{"compound": "regular Si-Si bond with added OH near the interface of SiO2 on Si0.75Ge0.25(001) strained to Si", "system": "depth in Si0.75Ge0.25 = 1.6 Å, relative to interface 1", "method": "HISS", "remark": "one site in one model; a lower structure may be missing; its depth differs with its charge; the same calculation in HSE06 missed its lab check", "trap energy ET − EV for the +1/-1 transition, with respect to the Si0.75Ge0.25 valence band [eV]": 1.17}
{"compound": "a-GaZnO (Ga:Zn = 1:1)", "system": "O atom (bonded to 2 Ga and 1 Zn; 2.93 Å from the defect) at an O vacancy (charge 0; the missing O was bonded to 2 Ga and 1 Zn; nearest metals Zn at 1.5 Å, Ga at 1.6 Å, Ga at 2.5 Å, Zn at 3.0 Å and Ga at 3.3 Å)", "method": "DFT (r2SCAN)", "remark": "such values missed their lab check; a learned potential made the glass", "¹⁷O quadrupole coupling C_Q (eQV_zz/h) [MHz]": 6.07, "asymmetry parameter η of the electric field gradient tensor": 0.29}